When KInTe₂ in I4/mcm is calculated with r²SCAN+rVV10, from the elastic constants, the longitudinal sound speed of a polycrystal is 2.84 km/s, the shear sound speed of a polycrystal is 1.67 km/s and the Debye temperature from the elastic constants is 169 K. When Cs12Pb11ZnBr24Cl12 in P1 is calculated with r²SCAN, from the elastic constants, the longitudinal sound speed of a polycrystal is 2.37 km/s, the shear sound speed of a polycrystal is 1.23 km/s and the Debye temperature from the elastic constants is 121 K. When CaZrV₂O₈ in I4̄ is calculated with r²SCAN, from the elastic constants, the longitudinal sound speed of a polycrystal is 7.34 km/s, the shear sound speed of a polycrystal is 3.73 km/s and the Debye temperature from the elastic constants is 551 K. When Zr₃₂GeTe₃₁ in Cm is calculated with r²SCAN, from the elastic constants, the longitudinal sound speed of a polycrystal is 4.64 km/s, the shear sound speed of a polycrystal is 2.60 km/s and the Debye temperature from the elastic constants is 292 K. When La₂O in P4/mmm is calculated with r²SCAN, from the elastic constants, the longitudinal sound speed of a polycrystal is 4.00 km/s, the shear sound speed of a polycrystal is 2.03 km/s and the Debye temperature from the elastic constants is 237 K. We ran r²SCAN, from the elastic constants on AlTi₃N₄ in Pm3̄m and found that its longitudinal sound speed of a polycrystal is 10.45 km/s, its shear sound speed of a polycrystal is 6.28 km/s and its Debye temperature from the elastic constants is 985 K. When MgCd₂₄Be₇Se₃₂ in P4̄3m is calculated with r²SCAN+rVV10, from the elastic constants, the longitudinal sound speed of a polycrystal is 3.95 km/s, the shear sound speed of a polycrystal is 1.89 km/s and the Debye temperature from the elastic constants is 214 K. When Sr₇MgRu₈F₄₈ in P1 is calculated with r²SCAN, from the elastic constants, the longitudinal sound speed of a polycrystal is 3.54 km/s, the shear sound speed of a polycrystal is 2.01 km/s and the Debye temperature from the elastic constants is 276 K.